triclinic C8H32N4O16P4 in P-1 by r2SCAN+rVV10 → stiffness matrix element C44 4.4 GPa, stiffness matrix element C55 11.5 GPa, stiffness matrix element C66 6.3 GPa, stiffness matrix element C14 -0.9 GPa, stiffness matrix element C15 -6.9 GPa, stiffness matrix element C16 4.4 GPa
orthorhombic YFeGe3 in Cmcm by r2SCAN → Y 4d projected DOS at the Fermi level (states/eV per Y atom) 0.25, Fe 3d projected DOS at the Fermi level (states/eV per Fe atom) 0.58, Ge 4s projected DOS at the Fermi level (states/eV per Ge atom) 0.042, Ge 4p projected DOS at the Fermi level (states/eV per Ge atom) 0.16
Sm2HfS5 in Pnma by r2SCAN → Hf–S nearest-neighbor distance 2.53 Å, Sm–S nearest-neighbor distance 2.86 Å
tetragonal Ca2NiPd4As3 in P-4m2 by r2SCAN → calculated bandgap 0.0 eV
cubic Ra2YbSbO6 in Fm-3m by r2SCAN shifted to the HSE06 gap → E_onset (direct absorption, α = 10/μm) 8.32 eV, optical absorption coefficient for vertical transitions at a wavelength of 589 nm 0.00 per μm, ideal solar cell efficiency η (thickness L = 0.5 μm, direct absorption) 0.0 %
monoclinic TlTcH2Cl8 in C2/m by r2SCAN+rVV10 → electron effective mass m_e* along the c direction 1.8 m0, conduction-band effective mass along b 6.1 m0, conduction-band effective mass along the bc-plane normal 19 m0
Bi2TeS2 in R-3m by r2SCAN+rVV10 → n-type DOS effective mass 0.83 m0, N_C (300 K) 1.9e+19 cm^-3, energy separation between the two lowest conduction bands 0.57 eV, m_h* 1.1 m0, DOS effective mass m*_DOS (holes) 3.1 m0, effective density of states in the valence band at 300 K 1.4e+20 cm^-3
tetragonal Zr2RuPtSb2 in I-42d by r2SCAN → average Zr Bader charge 1.66 e, average Ru Bader charge -1.27 e, average Pt Bader charge -1.61 e, average Sb Bader charge -0.21 e
tetragonal Hf3FeAl12 in P4/mmm by r2SCAN → paramagnetic Curie temperature θ_p -498 K
hexagonal Mg4Rh2SnGe in P-6m2 by r2SCAN → calculated bandgap 0.0 eV
orthorhombic SrCa2Pt2 in Cmc21 by r2SCAN → plasma frequency 1.51 eV, root-mean-square Fermi velocity 3.54 ×10⁵ m/s, ρ_0 × λ 82.1 ×10⁻¹⁶ Ω m², lowest plasma frequency ω_p 1.39 eV, largest principal value of ω_p 1.71 eV, figure of merit ρλ along the optimal transport axis 67.0 ×10⁻¹⁶ Ω m²
Ba3Bi2Te2S4 in R-3m by r2SCAN+rVV10 → energy above the ground-state hull 29 meV/atom, cohesive energy 4.11 eV/atom, theoretical density 5.67 g/cm3, heat of formation with spin-orbit effects included -1.428 eV/atom
monoclinic NaZn(BH4)3 in P21/c by r2SCAN → volume per atom 10 Å³ per atom
tetragonal SrMgAu2Al in I-4m2 by r2SCAN → Au–Al nearest-neighbor distance 2.66 Å, Mg–Au nearest-neighbor distance 2.66 Å, Sr–Au nearest-neighbor distance 3.40 Å
Ba2AlCrTe5 in Cmc21 by r2SCAN+rVV10 → conduction-band effective mass 0.87 m0
Ge2AsTe4 in C2/m by r2SCAN+rVV10 → lightness (L*) 84, colour parameter a* -2, b* value 2, C* (CIELAB color) 2
CaY2Al in Immm by r2SCAN → plasma frequency 2.64 eV, root-mean-square Fermi velocity 3.89 ×10⁵ m/s, ρ_0 × λ 31.6 ×10⁻¹⁶ Ω m², lowest plasma frequency ω_p 1.65 eV, largest principal value of ω_p 3.54 eV, figure of merit ρλ along the optimal transport axis 21.5 ×10⁻¹⁶ Ω m²
orthorhombic Au3Ge in Pmm2 by r2SCAN → 400–700 nm absorption cross section per volume of a sphere in water in the small-particle limit 16 μm²/μm³, 700–1350 nm absorption cross section per volume of a sphere in water in the small-particle limit 2.8 μm²/μm³
tetragonal La5CS4 in I4/m by r2SCAN → stiffness matrix element C16 23.4 GPa
HfAuGe2 in P4/nmm by r2SCAN → average Hf Bader charge 1.59 e, average Au Bader charge -0.52 e, average Ge Bader charge -0.54 e
trigonal lithium hexafluorozirconate by r2SCAN shifted to the HSE06 gap → E_onset (direct absorption, α = 1/μm) 9.13 eV, calculated absorption onset energy minus bandgap 0.09 eV, E_onset (direct absorption, α = 10/μm) 9.17 eV, optical absorption coefficient for vertical transitions at a wavelength of 589 nm 0.00 per μm, ideal solar cell efficiency η (thickness L = 0.5 μm, direct absorption) 0.0 %
Hf2TiNi3PdAs4 in Pm by r2SCAN → plasma frequency 1.00 eV, root-mean-square Fermi velocity 1.94 ×10⁵ m/s, ρ_0 × λ 105 ×10⁻¹⁶ Ω m², lowest plasma frequency ω_p 0.79 eV, largest principal value of ω_p 1.11 eV, figure of merit ρλ along the optimal transport axis 79.7 ×10⁻¹⁶ Ω m²
orthorhombic Cs2CoI4 in Pnma by r2SCAN+U+rVV10 → n-type DOS effective mass 11 m0, N_C (300 K) 9.3e+20 cm^-3, energy offset of the next same-spin conduction band 0.00 eV, m_h* 12 m0, DOS effective mass m*_DOS (holes) 8.5 m0, effective density of states in the valence band at 300 K 6.2e+20 cm^-3
HfTa3B4 in Pmm2 by r2SCAN → 400–700 nm absorption cross section per volume of a sphere in water in the small-particle limit 14 μm²/μm³, 700–1350 nm absorption cross section per volume of a sphere in water in the small-particle limit 4.7 μm²/μm³